Calculated properties

PBEsol (partly with r²SCAN force constants) + T-matrix and Boltzmann transport gives Li on C's site in 3C-SiC in F-43m (charge +1, 2 unpaired electrons, Li relaxed off the site, like an interstitial beside a vacancy, no free-carrier scattering, 1e20 defects/cm³) (remark: the same calculation in r2SCAN missed its lab check on dopants that give free carriers; leaves out scattering by the defect's spin or reorientation; may not be converged in the phonon mesh; from a small supercell, whose images affect the defect strongly; rough, as an atom is too loosely held to be harmonic; sensitive to a small gap between the defect's levels) a lattice thermal conductivity at 300 K with defect scattering from the mass difference only of 475 W/(m K).